Computed values

Q: What does r²SCAN+rVV10 give for the reaction RuO4 → RuO3* + O* on Cu2O(100) with 5.6 bridging OH/nm² (model of native copper oxide) (supercell area of 1.43 nm²) (remark: its electronic state is in doubt)?
A: The r(Ru–O) for the bond formed, product structure is 1.94 Å and the r(O–Cu) for the bond formed, product structure is 2.10 Å.

Q: What does r²SCAN+rVV10 give for the reaction O-H* + Ru(EtCp)2 → O-Ru(EtCp)* + EtCpH (Ru(EtCp)2 = bis(ethylcyclopentadienyl)ruthenium) on amorphous MoO3 with 4.1 OH per nm² (a model of molybdenum's native oxide) (1.46 nm² cell) (remark: one patch of a glass that a learned potential made)?
A: The r(Ru–O) for the bond formed, product structure is 1.94 Å.

Task: estimate the r²SCAN+rVV10 result for the reaction Ru(dmbd)(CO)3 → Ru(dmbd)(CO)2* + CO (neutral ligand's displacement; dmbd = 2,3-dimethylbutadiene) on hydroxylated α-Al2O3(0001) with 15.3 bridging OH/nm² (surface supercell of 1.37 nm²).
Answer: d_Ru-O (new bond, final state) 2.34 Å

Task: estimate the r²SCAN+rVV10 result for the reaction O-H* + Ru(EtCp)(NC4H4) → O-Ru(NC4H4)* + EtCpH (Ru(EtCp)(NC4H4) = (ethylcyclopentadienyl)(pyrrolyl)ruthenium) on a-TiO2 with an OH site density of 4.1 sites/nm² (supercell area of 1.46 nm²) (remark: one patch of a glass that a learned potential made; other bonds change too).
Answer: r(Ru–O) for the bond formed, product structure 1.94 Å

Q: What does r²SCAN+rVV10 give for the reaction Ru(chd)(CO)3 → Ru(chd)(CO)2* + CO (Ru(chd)(CO)3 = tricarbonyl(1,3-cyclohexadiene)ruthenium) on methylated a-SiO2 slab modeling SiOCH, bearing 2.8 Si-CH3 groups and 1.4 OH groups per nm² (supercell area of 1.45 nm²) (remark: one patch of a glass that a learned potential made; the slab may have a lower form)?
A: The r(Ru–O) for the bond formed, product structure is 2.37 Å.

Q: What does r²SCAN+rVV10 give for the reaction OH* + AcOH → OAc* + H2O (AcOH = acetic acid) on model Ru native oxide: disordered RuO2 overlayer on Ru(0001), 3.8 OH per nm² (supercell area of 1.57 nm²) (remark: one patch of a glass that a learned potential made; the path is probably at a poor site)?
A: The r(Ru–O) for the bond formed, product structure is 2.11 Å.

Q: What does r²SCAN+rVV10 give for the reaction Ru(dmbd)(CO)3 → Ru(dmbd)(CO)2* + CO (Ru(dmbd)(CO)3 = tricarbonyl(2,3-dimethylbutadiene)ruthenium) on a-Ta2O5 with an OH site density of 4.7 sites/nm² (supercell area of 1.27 nm²) (remark: one patch of a glass that a learned potential made; other bonds change too; the slab has a lower form)?
A: The r(Ru–O) for the bond formed, product structure is 2.24 Å.

Task: estimate the r²SCAN+rVV10 result for the reaction O-H* + Ru(EtCp)2 → O-Ru(EtCp)* + EtCpH (Ru(EtCp)2 = bis(ethylcyclopentadienyl)ruthenium) on hydroxylated m-ZrO2(-111) with 4.5 × 10¹⁴ bridging OH/cm² (supercell area of 1.33 nm²).
Answer: r(Ru–O) for the bond formed, product structure 1.88 Å

Q: What does r²SCAN+rVV10 give for the reaction O-H* + Ru(EtCp)2 → O-Ru(EtCp)* + EtCpH (Ru(EtCp)2 = bis(ethylcyclopentadienyl)ruthenium) on a-HfO2 with an OH site density of 6.7 sites/nm² (supercell area of 1.19 nm²) (remark: one patch of a glass that a learned potential made)?
A: The r(Ru–O) for the bond formed, product structure is 2.19 Å.